DFT results

We ran r2SCAN+rVV10 on TiMn₂O₆(10-10) (space group No. 162) (slab thickness = 4.1 Å) (remark: not the ground state) and found that its highest spin moment of any atom is 2.634 μ_B.

When neutral Va_Ti (14-fold site) in Ti₃Pt₄Si₄ (space group No. 12) (33 atoms/cell) is calculated with PBEsol+DMFT, the largest persistent d-electron local moment in the paramagnet is 0.462 μ_B and the highest instantaneous on-site magnetic moment of the d electrons is 1.698 μ_B.

We ran PET-OMat-S (machine-learned potential) on La₅YP₂As₄ (space group No. 12) and found that its formation energy from the elements is -1.6 eV/atom.

We ran r2SCAN on Cu_Fe (site 3 of 3) in Fe₄CoNi₁₁ (space group No. 123) (x_Cu = 25%) and found that its N(E) within ~0.4 eV of EF is 0.632 states/eV per atom, its electron spin polarization in an energy window around EF is -55.13 %, its total magnetization of the cell is 18.73 μ_B and its highest spin moment of any atom is 3.128 μ_B.

We ran r2SCAN on Nb₂NiGe₂(100) (space group No. 12) (slab thickness = 8.6 Å) and found that its ⟨dNN⟩ is 2.480 angstrom, its slab thickness between the outermost nuclei is 7.976 angstrom and its minimum nearest-neighbour distance is 2.296 angstrom.

When BaLaAu₄(100) (space group No. 119) (slab thickness = 6.3 Å) is calculated with r2SCAN, the theoretical band-gap energy is 0.0 eV.

We ran r2SCAN on the (100) surface of Rh4Ni3Ge (space group I4/mmm) (9.5 Å film) (remark: doubtful) and found that its N(E) within ~0.2 eV of EF is 0.945 states/eV per atom, its electron spin polarization in an energy window around EF is -42.08 % and its highest spin moment of any atom is 1.085 μ_B.

We ran PBEsol on CaCr₂Se₄ (space group No. 10) and found that its highest spin moment of any atom is 2.937 μ_B.

We ran MACE-MPA-0 (machine-learned potential) on HfZrMoIr (space group No. 216) and found that its lowest zone-center optical phonon frequency (negative if imaginary) is 123.8 cm^-1.

We ran SevenNet-l3i5 (machine-learned potential) on Ti₂C(100) (space group No. 62) (slab thickness = 5.0 Å) and found that its surface energy is 1.9 J/m^2.

When K₂MnHgCl₆ (space group No. 2) is calculated with r2SCAN (remark: not the ground state), the theoretical width of the largest electronic gap close to EF is 1.044 eV and the theoretical E_LUMO − E_HOMO is 1.044 eV.

We ran PBEsol on Pb_In (5-fold site) in SrMgIn₃ (space group No. 119) (1/15 substitution) and found that its N(E) within ~0.4 eV of EF is 0.317 states/eV per atom.

We ran MVS on Mn_V in VCo₃ (space group No. 221) (1/8 substitution) (remark: doubtful) and found that its N(E) within ~0.4 eV of EF is 0.864 states/eV per atom, its electron spin polarization in an energy window around EF is -84.61 %, its total magnetization of the cell is 21.95 μ_B and its highest spin moment of any atom is 3.583 μ_B.

We ran MACE-MPA-0 (machine-learned potential) on FeCo4Pd3Pt3Cu (space group Pm) and found that its Hill-averaged shear modulus GH is 85.97 GPa, its VRH Young's modulus is 224.9 GPa, its highest Gamma-point phonon wavenumber of the calculated cell is 227.5 cm^-1, its mixing enthalpy with respect to Pmm2 FeCo₄Pt₆Cu and Pmm2 FeCo₄Pd₆Cu is -10.87 meV/atom, its νH is 0.308 and its longitudinal acoustic velocity (polycrystalline average) is 4.925 km s⁻¹.

When Co₂CuPtNi₃ (space group No. 2) is calculated with PBEsol+DMFT, the largest persistent d-electron local moment in the paramagnet is 1.139 μ_B, the highest instantaneous on-site magnetic moment of the d electrons is 1.713 μ_B and the QP mass enhancement is 2.514.

We ran r2SCAN on ordered AlP₀.₅As₀.₅ (space group No. 166) and found that its N(E) within ~0.4 eV of EF is 0.277 states/eV per atom.

When As substituting for Te (site 2 of 4) in WMoS2Te2 (space group Pm) (1 in 8) is calculated with HSE06 (remark: doubtful: it includes the strain energy of another functional's geometry), the substitutional energy is 0.9 eV.

We ran r2SCAN+D3(BJ) on a nanosheet of ordered MoS₀.₅SeTe₀.₅ (space group No. 12) (2-layer-thick film) and found that its electron affinity (EA) is 4.6 eV.

We ran r2SCAN on La₃ScNi₈ (space group No. 8) and found that its a-axis lattice constant is 8.802 angstrom, its lattice parameter b is 5.082 angstrom and its unit cell dimension c is 8.852 angstrom.

When the (100) surface of SrTiO3 (space group P21/m) (10.8 Å film) is calculated with r2SCAN, the ⟨dNN⟩ is 1.945 angstrom, the slab thickness between the outermost nuclei is 9.404 angstrom and the minimum nearest-neighbour distance is 1.722 angstrom.

When BaCu₂P₂ (space group No. 129) is calculated with PBEsol, the C33 is 128.8 GPa, the C44 is 76.78 GPa, the νH is 0.258, the longitudinal acoustic velocity (polycrystalline average) is 5.033 km s⁻¹, the polycrystalline shear wave velocity is 2.877 km s⁻¹ and the Debye temperature from elastic wave velocities is 367.0 K.

We ran r2SCAN on IrRhNi₂ (space group No. 119) and found that its a-axis lattice constant is 3.622 angstrom, its unit cell dimension c is 7.468 angstrom, its D_calc is 13.99 g/cm^3, its ⟨dNN⟩ is 2.561 angstrom and its minimum nearest-neighbour distance is 2.561 angstrom.

We ran SevenNet-l3i5 (machine-learned potential) on Zr₃Rh₂PdAlIn₂ (space group No. 38) and found that its formation energy from the elements is -0.7 eV/atom.

When neutral Va_La in La₂Ni₄AgP₃ (space group No. 115) (30-atom supercell, elemental reference states) is calculated with BEEF-vdW (remark: doubtful: it includes the strain energy of another functional's geometry), the formation energy is 3.8 eV.